Simulation summary

With HISS, we obtain for a thin (110)-oriented layer of CaZnIn$_{4}$ (with a thickness of about 13 Å, orientation given in the ordered crystal's own axes) a vacuum work function of 3.71 eV.
Calculations on the (100) surface of Sc4AsTe3 (space group I4/mmm) (8.5 Å film) with HSEsol yield a vacuum work function of 3.16 eV.
With PBEsol, we obtain for Heusler SnPd2Er(110) (9.4 Å thick film) a vacuum work function of 3.21 eV.
With PBEsol, we obtain for a thin (100)-oriented layer of SrMgAg$_{5}$ (thickness ~7 Å, Au replacing the outermost Ag atoms) a vacuum work function of 4.25 eV.
Calculations on the (0001) surface of rhombohedral Ti$_{2}$Pt$_{3}$Zn$_{2}$ (space group R$\bar{3}$m, #166) (13.2 Å thick film) with r²SCAN+SOC yield a vacuum work function of 4.48 eV.
Calculations on a (001) film of Mn4Al3 (about 10 Å thick ({100} on the underlying cubic axes), with In for the outermost Al) with TASK (remark: doubtful) yield a vacuum work function of 3.86 eV.
Calculations on an antimony dopant on a selenium site in a sheet of ordered In$_{0.5}$Ga$_{0.5}$Se$_{0.5}$Te$_{0.5}$ (site fraction 1/9) with r²SCAN+D3(BJ)-ATM (remark: doubtful) yield a vacuum work function of 5.73 eV.
With r2SCAN, we obtain for the (100) surface of tetragonal Hf$_{4}$AlP (space group I422, #97) (16.3 Å thick film) a vacuum work function of 3.15 eV.
Calculations on the (001) surface of orthorhombic Ti$_{2}$TaCo$_{3}$ (space group Imma, #74) (17.6 Å thick film) with PBEsol yield a vacuum work function of 4.42 eV.
Calculations on the (110) surface of cubic Ca$_{2}$PdAu (space group Fm$\bar{3}$m, #225) (7.5 Å thick film) with r²SCAN+SOC yield a vacuum work function of 2.98 eV.
With rVV10, we obtain for a 2D form of orthorhombic OsOCl$_{2}$ (space group Immm, #71) (thickness of 3 layers) (remark: doubtful) a vacuum work function of 5.19 eV.
With r2SCAN, we obtain for the (110) surface of tetragonal Ca$_{3}$Pd$_{2}$Au (space group P4/mmm, #123) (4.9 Å thick film) a vacuum work function of 2.68 eV.
With LDA, we obtain for the (11$\bar{2}$0) surface of rhombohedral Zr$_{2}$GaN (space group R3m, #160) (4.8 Å thick film) a vacuum work function of 3.55 eV.
With r2SCAN, we obtain for a (11-20) film of Mn2ZnC (about 8 Å thick (on the ordered crystal's own axes), with Cr for the outermost Mn) (remark: doubtful) a vacuum work function of 4.29 eV.
Calculations on a 2D form of monoclinic PtTa$_{2}$Se$_{6}$ (space group C2/m, #12) (thickness of 2 layers) with r²SCAN+rVV10 (remark: doubtful) yield a vacuum work function of 5.16 eV.
Calculations on the (101) surface of tetragonal NiCuIn$_{4}$ (space group P4/mmm, #123) (7.1 Å thick film) with PBEsol yield a vacuum work function of 4.18 eV.
Calculations on the (010) surface of Fe4Co3PtNi2 (space group Amm2) (7.2 Å film) with PBEsol yield a vacuum work function of 4.81 eV.
Calculations on the (100) surface of TaNb5W2 (space group I4/mmm) (11.4 Å film) with PBEsol yield a vacuum work function of 4.63 eV.
Calculations on the (101) surface of tetragonal Nb$_{4}$BSi (space group P4/mcc, #124) (5.7 Å thick film) with PBEsol yield a vacuum work function of 3.71 eV.
Calculations on the (001) surface of BaSr2Pd (space group Cmcm) (5.2 Å film) with WC yield a vacuum work function of 2.38 eV.
Calculations on the (010) surface of Sr3RuC4 (space group C2/m) (9.4 Å film) with HSE06 yield a vacuum work function of 3.36 eV.
Calculations on the (001) surface of monoclinic CoAgCu (space group C2/m, #12) (13.5 Å thick film) with HSEsol yield a vacuum work function of 4.12 eV.
With optPBE-vdW, we obtain for the (010) surface of orthorhombic Au$_{2}$Cu (space group Pnma, #62) (8.0 Å thick film) (remark: doubtful: the k-mesh, or the interpolation on it, may be too coarse) a vacuum work function of 5.06 eV.
With optPBE-vdW, we obtain for the (110) surface of orthorhombic Sc$_{2}$HfPd$_{3}$Ge$_{3}$ (space group Amm2, #38) (7.3 Å thick film) a vacuum work function of 4.48 eV.
Calculations on the (100) surface of tetragonal SrBe$_{2}$PAs (space group I4mm, #107) (5.6 Å thick film) with PBEsol (remark: doubtful: the cells may differ in a second way, such as a distortion that only some of them made, so their differences needn't come from the stated change) yield a vacuum work function of 3.90 eV.
Calculations on the (100) surface of GdPd2Si (space group Pnma) (7.3 Å film) with PBEsol yield a vacuum work function of 4.56 eV.
Calculations on the (110) surface of tetragonal BaY$_{2}$Ag$_{3}$ (space group P4/mmm, #123) (10.5 Å thick film) with EV93 yield a vacuum work function of 2.45 eV.
With PBEsol, we obtain for a (010) film of Sc4FeGa (about 12 Å thick (on the ordered crystal's own axes), with Ti for the outermost Sc) a vacuum work function of 3.73 eV.
With N12, we obtain for the (100) surface of tetragonal SrAuZnSi$_{2}$ (space group I$\bar{4}$m2, #119) (6.4 Å thick film) a vacuum work function of 3.49 eV.
Calculations on the (100) surface of Ba2Au2Sn (space group Immm) (9.5 Å film) with r²SCAN+SOC yield a vacuum work function of 2.73 eV.
Calculations on the (10-10) surface of Sc4PdNi3 (space group R-3m) (3.9 Å film) with PBEsol yield a vacuum work function of 2.94 eV.
With HSEsol, we obtain for the (101) surface of tetragonal Pd$_{5}$AgZn$_{4}$ (space group P4/mmm, #123) (11.4 Å thick film) (remark: doubtful) a vacuum work function of 4.14 eV.